Computed values

- B substituting for Ru in amorphous Ru37Ta37N26, mean of the per-site values: RPBE on r2SCAN geometries (remark: not checked against measurements; a learned potential made the glass; some hops don't start from their lowest state; only 2 sites gave a value; sites were chosen for an easy hop of the host's atom) barrier to hop into a neighbouring Ru vacancy 0.93 eV
- Si substituting for Ru in amorphous Ru72B28, mean of the per-site values: PBEsol on r2SCAN geometries (remark: not checked against measurements; a learned potential made the glass; some hops end in hardly any well; other atoms move most in some hops; sites were chosen for an easy hop of the host's atom) barrier to hop into a neighbouring Ru vacancy 0.81 eV